trigonal Ba3Fe4HgO32S8 (P-3) by r2SCAN+U => E_f -1.90 eV/atom
orthorhombic Hf2N2Te (Immm) by DFT (r2SCAN) => E_f -1.64 eV/atom
trigonal Al3GeSSe (P3m1) by DFT (r2SCAN) => E_f -0.52 eV/atom
rhombohedral N2Sc2Zr (R-3m) by r2SCAN+rVV10 => E_f -1.75 eV/atom
triclinic GeHg10S8Se4Tc (P1) by r2SCAN+rVV10 => E_f -0.12 eV/atom
trigonal C3Hf4Pb2 (P-3m1) by DFT (r2SCAN) => E_f -0.77 eV/atom
monoclinic Ba6Pt2Se (C2/m) by r2SCAN+rVV10 => E_f -0.92 eV/atom
cubic In3P4Tl (P-43m) by r2SCAN+rVV10 => E_f -0.22 eV/atom
monoclinic Ag2LiP3S9 (C2/m) by r2SCAN+rVV10 => E_f -0.39 eV/atom
triclinic BaBi7O32V8 (P1) by DFT (r2SCAN) => E_f -2.17 eV/atom
monoclinic Ge2HfO6 (C2/c) by r2SCAN+rVV10 => E_f -2.46 eV/atom
AgGaP2S6 (P21) by r2SCAN+rVV10 => E_f -0.40 eV/atom
triclinic Be7Cu16Ge7PbSiTe32 (P1) by HSEsol => E_f -0.24 eV/atom
trigonal C2NTi3 (P-3m1) by DFT (r2SCAN) => E_f -1.34 eV/atom
tetragonal GeMnO4 (P42/m) by DFT (r2SCAN) => E_f -1.87 eV/atom
rhombohedral BeS (R3m) by HSE06+D3 => E_f -1.21 eV/atom; vs measured: BeS (F-43m): formation enthalpy = -56.1 kcal/mol (298 K)